amorphous SiO2 with 4.1 OH per nm², reaction O-H* + Hf(MeCp)2Me(OMe) → O-Hf(MeCp)2(OMe)* + CH4 (Hf(MeCp)2Me(OMe) = methoxo(methyl)bis(methylcyclopentadienyl)hafnium), 1.45 nm² cell, gas at 10 Pa by transition-state theory on ωB97M-V//r²SCAN+rVV10 (remark: r2SCAN+rVV10 missed its lab check on sticking probabilities; a lower path may exist; one patch of a glass that a learned potential made; the reference surface relaxed to a lower form; the slab has a lower form; with estimated vibrations) => kB T² d ln k/dT for the reaction from the adsorbed state at 250 °C 0.93 eV, log10(k/s⁻¹) from the adsorbed state at 250 °C 3.5, log10 of the back-reaction rate constant in s⁻¹ at 250 °C -8.0, log10 γ (γ = reaction probability per collision) at 250 °C -1.9
clean TiN(100) surface, reaction MoO2Cl2 → MoO2Cl2* (between the inhibitors) at a full inhibitor layer of benzotriazole (bound by benzotriazole → C6H4N3* + ½ H2; 5.0 per nm²), less one molecule per cell,, 1.78 nm² cell, gas at 10 Pa by transition-state theory on rev-vdW-DF2//r²SCAN+rVV10 (remark: not checked against measurements; from a constrained structure, not a true saddle; its electronic state is in doubt; the top may be a constrained point on the way into the layer; with estimated vibrations) => kB T² d ln k/dT for the reaction from the adsorbed state at 400 °C 1.20 eV, log10(k/s⁻¹) from the adsorbed state at 400 °C 1.9
clean Ru(0001), reaction Ru(chd)(CO)3 → Ru(chd)(CO)2* + CO* (Ru(chd)(CO)3 = tricarbonyl(1,3-cyclohexadiene)ruthenium) at a full inhibitor layer of butanal (bound by butanal → C4H7O* + ½ H2; 3.8 per nm²), 1.57 nm² cell, gas at 10 Pa by transition-state theory on rev-vdW-DF2//r²SCAN+rVV10 (remark: not checked against measurements; an unconfirmed saddle; with estimated vibrations) => kB T² d ln k/dT for the reaction from the adsorbed state at 250 °C 1.23 eV, log10(k/s⁻¹) from the adsorbed state at 250 °C -1.7, log10 γ (γ = reaction probability per collision) at 250 °C -14.8
clean Cu(111), reaction [C6H13S]* + HfCp(NMe2)3 → NMe2* + [C6H13S]Hf(C5H5)(NMe2)2 (HfCp(NMe2)3 = (cyclopentadienyl)tris(dimethylamido)hafnium) at a full inhibitor layer of hexanethiol (bound by HexSH → C6H13S* + ½ H2; 6.1 per nm²), 1.48 nm² cell, gas at 10 Pa by transition-state theory on rev-vdW-DF2//r²SCAN+rVV10 (remark: not checked against measurements; a structure isn't fully relaxed; a surface atom is drawn up, over an unknown barrier; from a constrained structure, not a true saddle; with estimated vibrations) => kB T² d ln k/dT for the reaction from the adsorbed state at 250 °C 3.34 eV, log10(k/s⁻¹) from the adsorbed state at 250 °C -19.5, log10 γ (γ = reaction probability per collision) at 250 °C -35.6
disordered RuO2 on Ru(0001) with an OH density of 3.8 nm⁻² (ruthenium native-oxide model), reaction Ru(EtCp)2 → C14H17Ru* + H* (by C-H scission; Ru(EtCp)2 = bis(ethylcyclopentadienyl)ruthenium) at a full inhibitor layer of (dimethylamino)trimethylsilane (bound by SiMe3(NMe2) + H* → SiC3H9* + C2H7N; 2.5 per nm²), 1.57 nm² cell, gas at 10 Pa by transition-state theory on optB88-vdW//r²SCAN+rVV10 (remark: not checked against measurements; from a constrained structure, not a true saddle; its electronic state is in doubt; one patch of a glass that a learned potential made; with estimated vibrations) => kB T² d ln k/dT for the reaction from the adsorbed state at 250 °C 2.75 eV, log10(k/s⁻¹) from the adsorbed state at 250 °C -13.9, lg(rf / s⁻¹) per site, reverse reaction excluded, T = 250 °C -20.0
a-Si3N4 with 4.3 NH2/nm² and 4.3 NH/nm², reaction [C2H3O2]* + Mo(MeCp)(CO)2(NO) → [C2H3O2]Mo(MeCp)(CO)(NO)* + CO (Mo(MeCp)(CO)2(NO) = dicarbonyl(methylcyclopentadienyl)(nitrosyl)molybdenum) at a full inhibitor layer of acetic acid (bound by AcOH + NH2* → C2H3O2* + NH3; 4.3 per nm²), 1.16 nm² cell, gas at 10 Pa by transition-state theory on ωB97M-V//r²SCAN+rVV10 (remark: not checked against measurements; an unconfirmed saddle; its edge-sharing tetrahedra may be unusually reactive; one patch of a glass that a learned potential made; the slab has a lower form; with estimated vibrations) => kB T² d ln k/dT for the reaction from the adsorbed state at 250 °C 2.00 eV, log10(k/s⁻¹) from the adsorbed state at 250 °C -6.9, log10 of the back-reaction rate constant in s⁻¹ at 250 °C 4.5, log10 γ (γ = reaction probability per collision) at 250 °C -16.1
clean W(110), reaction HfCl4 → HfCl3* + Cl* at a full inhibitor layer of butylamine (bound by BuNH2 → C4H10N* + ½ H2; 6.1 per nm²), 1.48 nm² cell, gas at 10 Pa by transition-state theory on r²SCAN+rVV10 (remark: not checked against measurements; a higher saddle may lie on the way; from a constrained structure, not a true saddle; the top may be a constrained point on the way into the layer; with estimated vibrations) => kB T² d ln k/dT for the reaction from the adsorbed state at 250 °C 3.12 eV, log10 of the prefactor of the reaction from the adsorbed state in s⁻¹ at 250 °C 11.8, log10(k/s⁻¹) from the adsorbed state at 250 °C -18.3, log10 of the back-reaction rate constant in s⁻¹ at 250 °C -0.3, lg(rf / s⁻¹) per site, reverse reaction excluded, T = 250 °C -28.4
clean Mo(110), reaction MoO2Br2 → MoO2Br* + Br* at a full inhibitor layer of bis(dimethylamino)dimethylsilane (bound by SiMe2(NMe2)2 → SiC6H17N2* + ½ H2; 2.0 per nm²), less one molecule per cell,, 1.54 nm² cell, gas at 10 Pa by transition-state theory on rev-vdW-DF2//r²SCAN+rVV10 (remark: not checked against measurements; an unconfirmed saddle; with estimated vibrations) => kB T² d ln k/dT for the reaction from the adsorbed state at 400 °C 0.45 eV, log10(k/s⁻¹) from the adsorbed state at 400 °C 9.8, lg(rf / s⁻¹) per site, reverse reaction excluded, T = 400 °C 4.1
amorphous HfO2 surface with an OH density of 6.7 nm⁻², reaction O-H* + Ti(NMe2)4 → O-Ti(NMe2)3* + HNMe2 (Ti(NMe2)4 = tetrakis(dimethylamido)titanium), 1.19 nm² cell, gas at 10 Pa by transition-state theory on rev-vdW-DF2//r²SCAN+rVV10 (remark: this method missed its lab check on sticking probabilities; includes a rearrangement of the surface; one patch of a glass that a learned potential made; other bonds change too) => kB T² d ln k/dT for the reaction from the adsorbed state at 250 °C 0.03 eV, log10(k/s⁻¹) from the adsorbed state at 250 °C 12.2
bare C54-TiSi2(001) slab, reaction [C4H7O]* + Ru(tmm)(CO)3 → [C4H7O]Ru(tmm)(CO)2* + CO (Ru(tmm)(CO)3 = tricarbonyl(trimethylenemethane)ruthenium) at a full inhibitor layer of butanal (bound by butanal → C4H7O* + H*; 3.8 per nm²), less one molecule per cell,, 1.57 nm² cell, gas at 10 Pa by transition-state theory on optB88-vdW//r²SCAN+rVV10 (remark: not checked against measurements; a spectator ligand has slipped on or left its metal; the slab has a lower form; with estimated vibrations) => kB T² d ln k/dT for the reaction from the adsorbed state at 250 °C 1.75 eV, log10(k/s⁻¹) from the adsorbed state at 250 °C -5.4, log10 of the back-reaction rate constant in s⁻¹ at 250 °C 12.2, Arrhenius-form activation energy for release of the gaseous product from the surface at 250 °C 0.33 eV, log10 k_des (k_des in s⁻¹) for the gaseous product at 250 °C 12.4, log10 γ (γ = reaction probability per collision) at 250 °C -14.8
amorphous Al2O3 surface with an OH density of 7.2 nm⁻², reaction [C2H5O]* + Mo(PhEt)2 → [C2H5O]Mo(PhEt)* + PhEt (Mo(PhEt)2 = bis(ethylbenzene)molybdenum) at a full inhibitor layer of ethanol (bound by EtOH + OH* → C2H5O* + H2O; 5.4 per nm²), less one molecule per cell,, 1.11 nm² cell, gas at 10 Pa by transition-state theory on rev-vdW-DF2//r²SCAN+rVV10 (remark: not checked against measurements; crowded by its periodic images; from a constrained structure, not a true saddle; one patch of a glass that a learned potential made; the slab has a lower form; the top may be a constrained point on the way into the layer; with estimated vibrations) => kB T² d ln k/dT for the reaction from the adsorbed state at 250 °C 3.14 eV, log10(k/s⁻¹) from the adsorbed state at 250 °C -18.1
pristine Si0.5Ge0.5(100) with tilted dimers in a p(2×2) arrangement, reaction GeCl4 → GeCl3* + Cl*, 1.22 nm² cell, gas at 10 Pa by transition-state theory on r²SCAN+rVV10 (remark: this method missed its lab check on sticking probabilities; a lower path may exist; one random arrangement of the alloy) => kB T² d ln k/dT for the reaction from the adsorbed state at 250 °C 0.16 eV, log10 of the prefactor of the reaction from the adsorbed state in s⁻¹ at 250 °C 12.3, log10(k/s⁻¹) from the adsorbed state at 250 °C 10.8, log10 of the back-reaction rate constant in s⁻¹ at 250 °C -14.3, log10 γ (γ = reaction probability per collision) at 250 °C -1.5